[r2SCAN+SOC] Ta5Ru (Cmmm): electronic density of states near the Fermi level (within about 0.2 eV) = 0.785 states/eV per atom
[GGA-PBEsol] NbCoPb (F-43m): bulk modulus B = 161 GPa
[PET-MAD-S 1.6+D3(BJ) (machine-learned potential)] La3CuSnSe7 (P63) (remark: without LO-TO splitting): highest phonon wavenumber at q = 0 (without LO–TO splitting) = 257 cm^-1
[r²SCAN] CsK4CuO2Se (P4/mmm), +0.75% uniaxial strain parallel to [001] (remark: without LO-TO splitting): highest phonon wavenumber at q = 0 (without LO–TO splitting) = 630 cm^-1
[r²SCAN] AgPtSb (F-43m): electronic density of states near the Fermi level (within about 0.2 eV) = 0.455 states/eV per atom, Fermi velocity averaged over the Fermi surface = 8.964 10⁵ m/s, unscreened plasma energy averaged over polarisation directions = 6.817 eV, ρ × λ (directional average) = 9.638 10⁻¹⁶ Ω m²
[GGA-PBEsol] HfZrAg2 (P4mm): bulk modulus B = 127 GPa
[GGA-PBEsol] Cs2CaCl2I2 (I4/mmm): static dielectric constant κ = 6.8
[GGA-PBEsol] In3Al2P4Sb (Imm2): softest optical mode frequency at q = 0 (negative if unstable) = 39.69 cm^-1, average lattice thermal conductivity at 300 K = 15.15 W m-1 K-1, average κL at 300 K (isotopically pure) = 15.22 W m-1 K-1
[v2-sregTM] Al6NP5 (Pmm2): conduction-band effective mass = 0.27 m0
[r²SCAN] Sc3CoNi2 (P4/mmm): net spin moment = 0.16 μB/atom
[r²SCAN] Ga4PBiSb2 (Pmm2) (remark: without LO-TO splitting): highest phonon wavenumber at q = 0 (without LO–TO splitting) = 331 cm^-1
[r²SCAN] MgPbSn2Te4 (P2/m), under biaxial strain of +4.5% in the (001) plane, other dimensions fixed: mean distance to the closest neighbouring atom = 3.209 Å, shortest Pb–neighbor distance in the first coordination shell = 3.285 Å, first-shell Pb bond distance (max.) = 3.294 Å